Simulation summary

Compound; Symmetry; Case; Theory; Remark; Result
Ag; Fm-3m; H migration by the interstitial mechanism, no tunneling; r2SCAN + harmonic transition-state theory; this method missed its lab check on activation energies; "log10 diffusivity (m²/s, T = 100 °C) -9.5; log10 diffusivity (m²/s, T = 400 °C) -8.2; log10 diffusivity (m²/s, T = 800 °C) -7.7; activation energy for diffusion from the Arrhenius slope at 400 °C 0.21 eV; log10 of the diffusion pre-exponential factor D_0 (m²/s) at 400 °C -6.7"
wurtzite AlN; P63mc; interstitial H, charge 0, spin 1/2, about C3v symmetry, nucleus: Al with 4 N at 1.88 to 1.90 Å, 3.96 Å from the atom with the most spin, mean of 3 alike; HSE06 hybrid DFT; this charge is never the stable one; "e²qQ/h of ²⁷Al 1.76 MHz; nuclear quadrupole coupling asymmetry η 0.26; spin density integrated over the atom's Voronoi cell 0.011 electrons; s-orbital spin population in the atom's PAW sphere 0.003 electrons; p-orbital spin population in the atom's PAW sphere 0.006 electrons; integrated d spin density inside the atomic PAW sphere 0.002 electrons"
one Pd atom on free-standing pristine monolayer 1H-WSe2; -; where it lands, in a periodic sheet of 81 atoms; HSE06+rVV10 on r2SCAN+rVV10 geometries; -; "highest occupied eigenvalue aligned to the electrostatic vacuum potential on the atom's side -5.47 eV; LUMO energy relative to the vacuum level on the atom's side -3.42 eV"
IPdTe; P42/mmc, No. 131; r2SCAN structure; r2SCAN + Boltzmann transport with a constant mean free path; "this method missed its lab check; without dispersion, so weakly bound layers or chains may lie too far apart; so anisotropic that a polycrystal's value can lie far from the mean"; single-band carrier concentration at 295 K from the absolute value of the mean R_H 0.106 ×10²² cm⁻³
amorphous InGaZnO4 of low density (5.24 g/cm³); -; Zn atom (bonded to 4 O at 1.88 to 2.05 Å), defect-free, quenched sample 2; HSE06 on r2SCAN geometries; "such values missed their lab check; a learned potential made the glass"; C_Q(⁶⁷Zn) -28.1 MHz
a-SiO2 (4.1 OH/nm²); -; "reaction Ru(PhEt)(Et-chd) → Ru(PhEt)* + Et-chd (Ru(PhEt)(Et-chd) = (1-ethyl-1,4-cyclohexadiene)(ethylbenzene)ruthenium) at a full inhibitor layer of (dimethylamino)trimethylsilane (bound by SiMe3(NMe2) + H* → SiC3H9* + C2H7N; 2.8 per nm²), less one molecule per cell,, 1.45 nm² cell, gas at 10 Pa"; transition-state theory on r2SCAN+rVV10; "not checked against measurements; from a constrained structure, not a true saddle; one patch of a glass that a learned potential made; the constraint may raise the top; the slab has a lower form; the top is only rough; with estimated vibrations"; "log10 of the frequency factor for reaction of the adsorbed molecule in s⁻¹ at 250 °C 13.1; log10 k_fwd (k_fwd in s⁻¹, adsorbed reactant) at 250 °C -17.9"
gas-phase formation of MoOF3I and HF from MoOF4 and HI by protonolysis; -; -; ωB97X-D3(BJ); -; "r_Mo–I (new bond in product 1) 2.60 Å; MBO of the newly formed Mo–I bond in product 1 1.21; net atomic charge of Mo in the first product by Hirshfeld partitioning 0.98 e; H–F internuclear separation for the new bond in the second-listed product 0.93 Å; Mayer bond order of the new H-F bond in the second product 0.97"
zinc-blende SiGe; F-43m; interstitial F, an ordered alloy, charge 0, spin 1/2, about Cs symmetry, nucleus: Ge with 4 Si at 2.38 to 2.41 Å, 3.27 Å from the atom with the most spin, mean of 2 alike; DD-PBE0 on HSE06 geometries; "this charge is never the stable one; the isotropic part lacks core polarization"; "⁷³Ge isotropic HF parameter a -15.2 MHz; anisotropic ⁷³Ge hyperfine coupling constant b (A∥ = a + 2b) 0.18 MHz"
MgCu2-type Al2Sr; Fd-3m, No. 227; r2SCAN structure; r2SCAN + Boltzmann transport with a constant mean free path; this method missed its lab check; "single-band carrier concentration at 295 K from the absolute value of the mean R_H 1.55 ×10²² cm⁻³; Hall mobility per nm of mean free path at 295 K 3.03 cm2/V·s"
amorphous In-Ga-Zn oxide (In:Ga:Zn = 3:1:1); -; O atom (bonded to 2 In and 2 Ga at 1.84 to 2.51 Å), defect-free, quenched sample 4; LAK on r2SCAN geometries; "such values missed their lab check; a learned potential made the glass"; electric quadrupole coupling constant C_Q of the O-17 nucleus 3.00 MHz
the coincidence interface of Rh(111) with Ta-terminated WC-type TaN(0001); -; matched at 16:13 surface cells, rotated by 13.9°, TaN strained by 1.5% and 1.5%; r2SCAN meta-GGA; "this method missed its lab check; an idealized interface; its electronic or magnetic state is unsure"; W_ad 5.80 J m⁻²
lone Cu adatom on the Bi-alloyed Ru(0001) surface, with Bi in 25% of top-layer sites; -; -; transition-state theory on PBEsol; "not checked against measurements; the clean slab's structure differs between functionals; the added element's arrangement is assumed; the prefactor is assumed, and may be tenfold off"; "exchange frequency per pathway with a surface atom at 25 °C 0.077 s⁻¹; exchange frequency per pathway with a surface atom at 100 °C 44 s⁻¹; exchange frequency per pathway with a surface atom at 250 °C 63000 s⁻¹; exchange frequency per pathway with a surface atom at 400 °C 3.5e+06 s⁻¹"